First-principles data

1. HfNbV2O8 (P2), ferromagnetic: optB86b-vdW (remark: doubtful: it includes the strain energy of another functional's geometry) E_form -2.89 eV per atom
2. YAl4BN6 (P3m1): PET-OMat-S (machine-learned potential) E_form -1.11 eV per atom
3. YNiAl (P-62m): DFT (PBEsol) E_form -0.61 eV per atom
4. GaIn2N3 (P3m1): DFT (PBE) (remark: doubtful: it includes the strain energy of another functional's geometry) E_form 0.00 eV per atom
5. MgAl2N2F2 (F-43m): PW91 (remark: doubtful: it includes the strain energy of another functional's geometry) E_form -1.94 eV per atom
6. Hf4Se7Te (Cm): DFT-LDA (remark: doubtful: it includes the strain energy of another functional's geometry) E_form -1.25 eV per atom
7. Ca2ScSbO6 (I4/m): DFT (PBE) (remark: doubtful: it includes the strain energy of another functional's geometry) E_form -2.52 eV per atom
8. cubic perovskite BaTiO3: DFT (PBE) E_form -3.06 eV per atom [experiment: BaTiO3 (P4mm): formation enthalpy = -1659.8 kJ/mol (298 K)]